DFT results

DD-PBE0 on HSE06 geometries predicts that a substitutional Pt dopant in diamond cubic Si (charge +1, spin 1/2, about C3v symmetry, nucleus: Si with 3 Si at 2.35 to 2.38 Å and 1 Pt at 2.36 Å, 3.93 Å from the atom with the most spin, mean of 3 alike) (remark: rough, as it's sensitive to the k-mesh; the isotropic part lacks core polarization) has an A_iso(²⁹Si) of -4.64 MHz and a ²⁹Si anisotropic HFCC A_aniso (A∥ = A_iso + 2A_aniso) of -3.93 MHz.
DD-PBE0 on HSE06 geometries gives a Ni substitutional on Si in 4H-SiC (P63mc) (4H polytype, charge -2, spin 1, on the hexagonal site of Si, about C3v symmetry, nucleus: Si with 4 C at 1.83 to 1.91 Å, 3.06 Å from the atom with the most spin, mean of 6 alike) (remark: the isotropic part lacks core polarization) an A_iso(²⁹Si) of -0.75 MHz and a ²⁹Si anisotropic HFCC A_aniso (A∥ = A_iso + 2A_aniso) of 0.33 MHz.
HSE06 hybrid DFT gives Fe in an interstitial position in β-Si3N4 (charge +1, spin 3/2, about S6 symmetry, nucleus: Si with 4 N at 1.72 to 1.76 Å, 3.47 Å from the atom with the most spin, mean of 6 alike) (remark: the isotropic part lacks core polarization) an A_iso(²⁹Si) of 0.91 MHz and a ²⁹Si anisotropic HFCC A_aniso (A∥ = A_iso + 2A_aniso) of -0.35 MHz.